transition-state theory on r2SCAN+rVV10 run on amorphous Si3N4 surface with 4.3 NH2 nm⁻² and 4.3 NH nm⁻², reaction [C4H10O3Si]H* + Hf(NMe2)4 → [C4H10O3Si]Hf(NMe2)3* + HNMe2 (Hf(NMe2)4 = tetrakis(dimethylamido)hafnium) at a full inhibitor layer of butyltrihydroxysilane (bound by Si(nBu)(OH)3 + NH2* → SiC4H11O3* + NH3; 3.4 per nm²), less one molecule per cell,, supercell area 1.16 nm², p_gas = 10 Pa (remark: not checked against measurements; an unconfirmed saddle; its edge-sharing tetrahedra may be unusually reactive; one patch of a glass that a learned potential made; the reference layer relaxed to a lower form; the separated products may be too high; the slab has a lower form; with estimated vibrations) finished: log10 of the net rate per site in s⁻¹, ignoring competing reactions (150 °C) = 4.1, log10 of the net rate per site in s⁻¹, ignoring competing reactions (250 °C) = 4.0, log10 of the net rate per site in s⁻¹, ignoring competing reactions (350 °C) = 3.3
r2SCAN-D4//ωB97X-D3(BJ) run on gas-phase EI fragmentation pathway CF3COOH + e⁻ → CF3CO2 + H⁺ + 2e⁻, parent molecule: trifluoroacetic acid finished: thermochemical threshold energy at 0 K = 18.01 eV
r2SCAN ΔSCF on HSE06 geometries run on nitrided SiO2/4H-SiC (polar faces), Si atom (bonded to 1 H at 1.46 Å and 3 O at 1.61 to 1.64 Å; bonded to the added H; 5.1 Å into the amorphous SiO2 from the interface at the Si face (0001) of 4H-SiC) at interstitial H (charge -1; 5.3 Å into the amorphous SiO2 from the interface at the Si face (0001) of 4H-SiC) in a stack (remark: atoms' shifts narrowly missed their lab check; one small model of the interface; atoms move off their sites; the frozen core made Si's shifts 12% too large in test molecules; includes this model's interface dipole) finished: core-level Si 2p binding-energy shift (relative to the mean line inside the 4H-SiC without the defect) = 1.03 eV
LDA run on Ge-substituted Pca2₁ ZrO2, 6.25% of cation sites, Zr30Ge2O64 SQS (one configuration), (111) film strained biaxially by -1%, collective polarization reversal, anions crossing the cation planes, Pbcm-mediated (remark: the same calculation in r2SCAN+rVV10 missed its lab check; real films switch at far lower fields) finished: intrinsic coercive field from the path's steepest slope (forward) = 15.8 MV/cm, intrinsic coercive field from the path's steepest slope (backward) = 16.1 MV/cm
a collision-limit estimate on PBE0-D3(BJ) run on the gas-phase reaction SbF2 → SbF + F (remark: not checked against measurements) finished: log10 of an upper bound on the high-pressure rate constant in s⁻¹ (200 °C) = -31.8, log10 of an upper bound on the high-pressure rate constant in s⁻¹ (300 °C) = -23.5, log10 of an upper bound on the high-pressure rate constant in s⁻¹ (400 °C) = -17.6
ωB97M-V//r2SCAN+rVV10 run on CHF3 adsorbed on Cl-terminated Ge(100)-(2×1) with one Cl per dimer atom, molecular adsorption, coverage 0.78 nm⁻² (remark: not checked against measurements) finished: adsorption energy (negative if bound) = -0.19 eV
LDA run on Ti-substituted Pca2₁ ZrO2, 12.5% of cation sites, (111) film, +2% biaxial strain, Zr28Ti4O64 SQS cell, single domain, axis 1 = long axis, axis 3 ∥ P (fluorite reference) (remark: not checked against measurements) finished: elastic constant C11 = 204 GPa, elastic constant C22 = 338 GPa, elastic constant C33 = 342 GPa, elastic constant C23 = 92 GPa, elastic constant C13 = 37 GPa, elastic constant C12 = 59 GPa
r²SCAN run on amorphous 1:3:6 indium-gallium-zinc oxide, Zn atom (neighbours O at 1.95, 1.97, 1.98, 2.16 and 2.34 Å; nearest metal Ga at 2.88 Å; 4.8 Å from the defect) at an O vacancy (charge +1; the missing O was bonded to 1 In, 1 Ga and 1 Zn; nearest metals Ga at 2.1 Å, In at 2.1 Å, Zn at 2.5 Å, Zn at 3.2 Å and Ga at 3.4 Å) (remark: a learned potential made the glass; this form is never the stable one in HSE06) finished: net s spin on the atom (in its PAW sphere) = 0.004 electrons, net p spin on the atom (in its PAW sphere) = 0.002 electrons, net d spin on the atom (in its PAW sphere) = 0.000 electrons
r²SCAN run on Ga2O3 with an amorphous structure, O atom (neighbours Ga at 1.84 Å (which has 3 O), Ga at 1.91 Å (5 O), Ga at 1.92 Å (4 O); 2.51 Å from the defect) at an O vacancy (charge +1; the missing O was bonded to 3 Ga; nearest metals Ga at 1.7 Å, Ga at 1.9 Å, Ga at 2.1 Å, Ga at 3.0 Å and Ga at 3.5 Å) (remark: a learned potential made the glass; this form is never the stable one in HSE06) finished: net s spin on the atom (in its PAW sphere) = 0.007 electrons, net p spin on the atom (in its PAW sphere) = 0.046 electrons
rev-vdW-DF2 run on atomic Cl adsorbed on Si-terminated tetragonal MoSi2(112) precovered with 4.8 Si per nm², 1.24 nm² cell (remark: an adsorbed state may be short-lived) finished: net Bader charge on the adsorbate = -0.74 e, work function change on adsorption = 0.14 eV, highest harmonic wavenumber of the adsorbate = 301 cm-1
PBEsol on HSE06 geometries run on monoclinic hafnium oxide (P21/c), (F_{O}–F_{i}) defect complex, charge -1, spin 1/2, on the O site with 3 Hf at a mean 2.08 Å, about C1 symmetry, nucleus: F with 3 Hf at 2.19 to 2.65 Å, 1 F at 2.23 Å and 3 O at 2.35 to 2.47 Å, part of the defect, 2.65 Å from the atom with the most spin finished: net spin on the atom (in its Voronoi cell) = 0.006 electrons
HSE06 ΔSCF run on (001)-oriented monoclinic HfO2 on amorphous SiO2, O atom (bonded to 1 Si at 1.59 Å and 1 Hf at 1.99 Å with an angle of 130°; bonded to the added Hf; 1.9 Å into the amorphous SiO2 from the interface) at interstitial Hf (charge +4; 1.4 Å into the amorphous SiO2 from the interface) in a stack (remark: atoms' shifts narrowly missed their lab check; one small model of the interface; includes a wider rearrangement of the stack; atoms move off their sites; includes this model's interface dipole) finished: core-level O 1s binding-energy shift (relative to the mean line inside the monoclinic HfO2 without the defect) = 1.97 eV
r2SCAN+SOC run on SrPdTl2 (Cmcm), r2SCAN structure, axes a < c < b finished: ballistic conductance per area (across the (111) plane) = 0.439 ×10¹⁵ S/m²
scalar-relativistic Hartree-Fock run on isolated neutral Rb–Au atom pair, lowest-lying state found, measured from the free-atom dissociation limit (remark: not checked against measurements) finished: interaction energy (1.4 Å apart) = 45.17 eV, interaction energy (1.5 Å apart) = 30.34 eV, interaction energy (1.6 Å apart) = 20.55 eV, interaction energy (1.8 Å apart) = 9.613 eV, interaction energy (2 Å apart) = 4.471 eV, interaction energy (2.2 Å apart) = 1.847 eV
ωB97X-D3(BJ) run on gaseous CH2=CMeCOOMe⁻, doublet, anion of: methyl methacrylate (remark: the ion is at best metastable) finished: shortest C-H bond length = 1.092 Å, longest C-H bond length = 1.106 Å, shortest C-O bond length = 1.257 Å, longest C-O bond length = 1.414 Å, shortest C-C bond length = 1.410 Å, longest C-C bond length = 1.514 Å
RPBE run on Mo (molybdenum) (Im-3m), stretched along [210], otherwise unconstrained finished: true tensile stress (at 12.5% tensile strain) = 23.8 GPa, true tensile stress (at 15% tensile strain) = 23.2 GPa
HSE06 ΔSCF run on Si3N4 on polar GaN surfaces, Ga atom (bonded to 3 N at 1.92 to 1.98 Å; 1.8 Å from the defect's centre; 0.8 Å into the GaN from the interface at the Ga face (0001) of GaN) at an N vacancy (charge 0; spin moment 1 μB; 1.4 Å into the GaN from the interface at the Ga face (0001) of GaN) in a stack (remark: atoms' shifts narrowly missed their lab check; one small model of the interface; the mean of any spin-split line; includes a move of the unpaired electrons, which photoemission may not show) finished: core-level Ga 2p binding-energy shift (relative to the mean line inside the GaN without the defect) = -0.07 eV
RPBE run on coherent epitaxial Cu film on Au(110) (remark: the same calculation in r2SCAN+rVV10 missed its lab check on wetting; two layers have merged into one denser, buckled layer; includes a change of the substrate itself; a form with a torn or sheared substrate is lower) finished: energy per atom to add monolayer 2 from the unstrained bulk metal = 0.42 eV
transition-state theory on optB88-vdW//r2SCAN+rVV10 run on model native oxide of Cu: Cu2O(100), bridging OH coverage 5.6 per nm², reaction O-H* + Ru(tmm)(CO)3 → O-Ru(CO)3(tmm·H)* (Ru(tmm)(CO)3 = tricarbonyl(trimethylenemethane)ruthenium) at a full inhibitor layer of bis(dimethylamino)dimethylsilane (bound by SiMe2(NMe2)2 + H* → SiC4H12N* + C2H7N; 1.4 per nm²), supercell area 1.43 nm², p_gas = 10 Pa (remark: not checked against measurements; with estimated vibrations) finished: log10 of the rate constant of the reaction from the adsorbed state in s⁻¹ (250 °C) = -0.9
RPBE//rev-vdW-DF2 run on Si2H6 adsorbed on Ni/Si-terminated NiSi(111) precovered with 1.9 (Cp) per nm², 1.54 nm² cell (remark: the same calculation in rev-vdW-DF2 missed its lab check on clean surfaces) finished: adsorption energy (negative if bound) = 0.24 eV
a mean-field microkinetic model on optB88-vdW//rev-vdW-DF2 (worse than guessing on published processes) run on thermal ALD of TiAl on Al-terminated γ-TiAl(110) using sequential pulses of Ti(CH3)Cl3, AlI3 and H2, doses: 10 Pa for 2 s then 100 Pa for 10 s then 100 Pa for 10 s, with 5 s purges (remark: this model missed its lab check; growth from the precursor alone may be false; the model has no sink for the precursor's carbon, so any that stays limits growth; saturation is unsure, as dense layers rebuild the surface; etching, with solid TiC favoured; that may be false, as this functional puts deposition too far uphill; the amount may depend on the film's assumed reach; the precursor alone deposits more if its residues can form a compound) finished: net Al growth per cycle (300 °C) = -3.5 atoms/nm², net Ti growth per cycle (300 °C) = -3.5 atoms/nm²
r2SCAN ΔSCF on r2SCAN+rVV10 geometries run on Si(100)-(2×1):H with H–Si–Si–H dimers, C atom (in C11H21O2; bonded to H and 2 C) of reacted 2,2,6,6-tetramethyl-3,5-heptanedione (enol) (turned into C11H21O2 (with H from the slab, on Si)), adsorption density 0.42 nm⁻² (remark: its lab check passed, but had no case like this; other products may be lower) finished: core-level C 1s binding energy (from the vacuum level of the adsorbate-free surface, calibrated to one measured line) = 288.39 eV
PBEsol run on tetragonal (P42/nmc) Hf0.5Zr0.5O2 with Al on 6.25% of the cation sites, Ce on 3.12% of the cation sites and compensating vacancies on 1.56% of the O sites, stress-free, one quasi-random Zr15Hf14Al2CeO63 cell (remark: the same calculation in r2SCAN+rVV10 missed its lab check; the tetragonal cell is distorted, and is tetragonal only on average) finished: energy relative to the polar Pca21 phase = -14.8 meV per formula unit
r²SCAN run on Si dangling bond (backed by two O and one Si) with added O near the interface of SiO2 on Si(110), 1.4 Å from interface 1 on the amorphous SiO2 side (remark: one site in one model; shallow levels aren't counted; a lower structure may be missing; the passivant also bonds to other atoms) finished: stable charge across the gap of Si = -1 e
PBEsol run on Cu (Fm-3m), adsorbed atomic S on the (111) surface, unreconstructed, with the B step (close-packed, with a triangular microfacet), on the vicinal (332) surface with terraces 11.7 Å wide, one S per 7.6 Å of step, with S in the terrace's middle, in an hcp hollow, bonded to 3 Cu of the terrace (remark: converged only to about 0.04 eV) finished: change in the work function from the clean surface's = 0.21 eV
transition-state theory on optB88-vdW//r2SCAN+rVV10 run on clean Ru(0001) surface, reaction Hf(NMe2)4 → Hf(NMe2)3* + NMe2* (Hf(NMe2)4 = tetrakis(dimethylamido)hafnium) at a full inhibitor layer of acetylacetone (enol) (bound by Hacac → C5H7O2* + ½ H2; 2.5 per nm²), supercell area 1.57 nm², p_gas = 10 Pa (remark: not checked against measurements; from a constrained structure, not a true saddle; other bonds change too; the inhibitors move aside, over an unknown barrier; with estimated vibrations) finished: log10 of the net rate per site in s⁻¹, ignoring competing reactions (150 °C) = -11.6, log10 of the net rate per site in s⁻¹, ignoring competing reactions (250 °C) = -10.6, log10 of the net rate per site in s⁻¹, ignoring competing reactions (350 °C) = -10.0
HSE06 run on wurtzite AlN co-doped with Ca (16.7% of cation sites) and V (8.33% of cation sites), fully relaxed, single Al36Ca8V4N48 SQS finished: longitudinal sound speed along c at open circuit = 9.24 km/s
rev-vdW-DF2//r2SCAN+rVV10 run on hydroxylated m-ZrO2(-111), bridging OH coverage 4.5 nm⁻², pyridine adsorbed, 1.33 nm² supercell (remark: not checked against measurements; includes a rearrangement of the surface) finished: molecular adsorption energy (negative if bound) = -1.13 eV
ωB97M-V//ωB97X-D3(BJ) run on the gas-phase dissociation CH3CHFCH3⁺ → CH3CHFCH2⁺ (rearranged) + H, parent molecule: 2-fluoropropane (remark: not checked against measurements) finished: dissociation energy at 0 K = 0.32 eV
RPBE run on Pd5ZnP (P4/mmm) (remark: not checked against measurements) finished: product ρλ of resistivity and mean free path (constant mean free path, along a) = 17.8 ×10⁻¹⁶ Ω m², product ρλ of resistivity and mean free path (constant mean free path, along c) = 12.8 ×10⁻¹⁶ Ω m², product ρλ of resistivity and mean free path (constant mean free path, averaged over directions) = 15.8 ×10⁻¹⁶ Ω m²
rev-vdW-DF2//r2SCAN+rVV10 run on hydroxylated α-Al2O3(0001) with 15.3 bridging OH/nm², reaction O-H* + AlCl3 → O-AlCl2* + HCl (first ligand exchange), 1.37 nm² surface cell (remark: r2SCAN+rVV10 missed its lab check on barriers) finished: activation barrier (from the adsorbed state) = 1.04 eV, transition-state energy (relative to the separated reactants) = -1.67 eV, reverse barrier (from the adsorbed products) = 0.36 eV, overall barrier (largest rise from any state to a later one, desorption included) = 1.23 eV
ωB97M-V//ωB97X-D3(BJ) run on complex of CuI with SiH2ClI formed when CuCl and SiH2I2 exchange ligands in the gas phase, spin-zero state (remark: not checked against measurements) finished: enthalpy at 298 K relative to the separated reactants = -141.3 kJ/mol